Computed values

formula	space group	system	functional	remark	e²qQ/h of ⁴⁷Ti [MHz]
HZO (HfZrO₄)	Pc	Al_{Zr}–Ti_{Hf} pair, polar orthorhombic phase, Hf and Zr in alternate (001) planes, charge 0, spin 1/2, about C1 symmetry, nucleus: Ti with 7 O at 1.89 to 2.60 Å, part of the defect, 3.21 Å from the atom with the most spin	DD-PBE0 on HSE06 geometries	not checked against measurements; a lower, rearranged state exists	41.9
HfO2	Pca21	Sc on Hf's site next to Ti on Hf's site, charge 0, spin 1/2, about C1 symmetry, nucleus: Ti with 7 O at 1.98 to 2.28 Å, part of the defect, 2.03 Å from the atom with the most spin	DD-PBE0 on HSE06 geometries	not checked against measurements; a lower, rearranged state exists; the electron may be partly the host's own	22.7
anatase (titanium dioxide)	-	Ni_{Ti} center, charge +2, spin 1, about C2 symmetry, nucleus: Ti with 6 O at 1.81 to 2.16 Å, 2.16 Å from the atom with the most spin, mean of 2 alike	r2SCAN on HSE06 geometries	not checked against measurements; a lower, rearranged state exists	30.3